DFT results

Compound; Symmetry; Functional; Result
LiMgAlH6; P321; r2SCAN shifted to the HSE06 gap; "long-wavelength refractive index 1.89; ε∞ 3.56; refractive index n (λ = 589 nm) 1.94; Δn (long-wavelength limit) 0.026; Δn at 589 nm 0.029; Abbe no. 26"
Zn2PtO4; P4322; r2SCAN; "Pugh ratio (K/G) 3.02; longitudinal wave velocity 5.57 km s⁻¹; shear sound velocity 2.67 km s⁻¹; Debye-averaged speed of sound 3.00 km s⁻¹; Debye temperature 400 K; theoretical minimum κL 1.2 W m-1 K-1"
RbBaCrH6; F-43m; r2SCAN; CBM effective mass 1.50 m_0
Mn2RhAuN; P4/mmm; r2SCAN; "largest sphere-integrated spin magnetic moment 3.34 Bohr magnetons; ΔE (lowest non-altermagnetic order minus lowest altermagnetic order) -118 meV per magnetic atom"
Dy3FeGaS7; P63; r2SCAN; average spin moment per Fe atom including induced moments 3.88 Bohr magnetons
Sr2Ir2Zn; Immm; r2SCAN; "magnitude of the spin contribution to the iridium magnetic moment in the presence of SOC 0.19 Bohr magnetons; total spin mag. moment incl. SO coupling 0.34 μB per formula unit"
V9Ir; C2/m; r2SCAN; "Re(ε) at 633 nm -1.7; imaginary permittivity ε″ at 633 nm 28"
BaRh2In2; C2/m; r2SCAN; "interband imaginary permittivity ε″ at 3 eV 8.7; interband imaginary permittivity ε″ at 5 eV 5.0"
CsAgI2; I4/mcm; r2SCAN+rVV10; "dNN(Ag–I) 2.89 angstrom; dNN(Cs–I) 3.83 angstrom"
ZrTaSe4; C2/m; r2SCAN+rVV10; electronic density of states N(EF) with SO coupling 0.36 per eV per atom
Ca3LaMg4; P4/mmm; r2SCAN; "width of the hyperbolic frequency range 0.00 eV; ⟨ε2^inter⟩ (800–2500 nm) 28"
RbLiAgBr3; P21/m; r2SCAN+rVV10; atomic volume 28.6 Å^3/atom
C6H14Cl3N2NaO8; P-1; r2SCAN+rVV10; "elastic stiffness C24 5.0 GPa; elastic stiffness C25 0.3 GPa; elastic stiffness C26 0.6 GPa; elastic stiffness C34 0.3 GPa; elastic stiffness C35 -1.1 GPa; elastic stiffness C36 -0.9 GPa"
YScPdCu; Amm2; r2SCAN; "elastic stiffness C44 19.7 GPa; elastic stiffness C55 31.5 GPa; elastic stiffness C66 36.7 GPa"
Y2CuIn3; P3m1; r2SCAN; "N_4d(EF) of Y in states/(eV·Y atom) 0.27; N_3d(EF) of Cu in states/(eV·Cu atom) 0.040; N_5s(EF) of In in states/(eV·In atom) 0.007; N_5p(EF) of In in states/(eV·In atom) 0.077"
Cs3CaNp2O9; P3m1; r2SCAN+U; "average partial charge on cesium by Bader partitioning 0.84 e; average partial charge on calcium by Bader partitioning 1.65 e; average partial charge on neptunium by Bader partitioning 2.85 e; average partial charge on oxygen by Bader partitioning -1.10 e"